Simulation summary

When the band of the Si-O stretch of O bonded to Hf and Si (mixed with the antisymmetric Hf-O stretch of O bonded to Hf and Si; the lower in wavenumber of 2 such; one mode per cell) at the reacting site after the step (O)2HfCl2* + H2O → (O)2HfCl(OH)* + HCl (earlier: HfCl4 binds at O-H and loses Cl as HCl, then the grafted group loses Cl as HCl to another O-H) on SiO2 (amorphous, surface OH: 4.1 nm⁻²) (1.5 nm² per periodic cell) is calculated with rev-vdW-DF2 (remark: not checked against measurements; one small patch, and a learned potential made the glass; the product may have lower forms), the infrared intensity I_⊥ (per cell, field perpendicular to the surface plane) is 64 km/mol.